Simulation summary

When NaAuSe (F-43m) is calculated with HSE, the E_form is -0.50 eV per atom.
When ordered Ba0.8Sr0.2O (I4/m) is calculated with GGA-PBEsol, the E_form is -2.63 eV per atom.
When AgAl2O3Cl (Cm) is calculated with GGA-PBEsol, the E_form is -2.08 eV per atom.
When CsMgAs (P4/nmm) is calculated with r²SCAN, the E_form is -0.84 eV per atom.